First-principles data

crystal  symmetry  system  method  remark  isotropic hyperfine parameter a(⁶⁹Ga) [MHz]  Ga-69 dipolar hyperfine constant A_dip (A∥ = A_iso + 2A_dip) [MHz]
InGaZnO4  P2/m  F on O's site next to N on O's site, Ga and Zn ordered in rows, charge +1, spin 1/2, on the O site with 2 Ga and 2 Zn at a mean 2.03 Å and the O site with 3 In and 1 Zn at a mean 2.12 Å, about Cs symmetry, nucleus: Ga with 4 O at 1.87 to 2.21 Å and 1 N at 1.92 Å, 1.92 Å from the atom with the most spin, mean of 2 alike  r²SCAN on HSE06 geometries  the isotropic part lacks core polarization; in a test radical the isotropic part was over 25% off the all-electron value  -127  1.62